Calculated properties

CWZr [P3m1, trigonal], (11-20) biaxial strain, ε$_∥$ = -2.25%, ε$_⊥$ = 0 by PBE => density of states within about 0.2 eV of the Fermi level 0.557 states/eV per atom, mean Fermi velocity 2.252 10⁵ m/s, energy relative to the unstrained cell 26.21 meV/atom, mean in-plane stress, positive in tension -13.08 GPa